DFT results

## surface reaction CH3CHCH2_ads → CH2CHCH2_ads + H_ads on single-crystal Ru(0001)
r2SCAN+rVV10//rev-vdW-DF2 results
remark: not checked against measurements
reaction energy with each species adsorbed separately: -0.47 eV

## clean Mo(110) surface, reaction MoO2Cl2 → MoOCl2* + O* at a full inhibitor layer of acetic acid (bound by AcOH → C2H3O* + O* + ½ H2; 3.9 per nm²), 1.54 nm² of surface per supercell
rev-vdW-DF2//r2SCAN+rVV10 results
remark: not checked against measurements
reaction energy from the separated reactants to the adsorbed products: -2.15 eV